First-principles data

Fe<sub>3</sub>TiGe<sub>8</sub> in No. 21
functional: LDA
net moment: 0.2 μB per atom